DFT results

crystal & space group & method & atomic volume [Å^3/atom] \\
\hline
Ba4MgCd3 & Im-3m & HSE & 39.9 \\
Ta$_{11}$Nb & Cmmm, orthorhombic & r²SCAN & 18.1 \\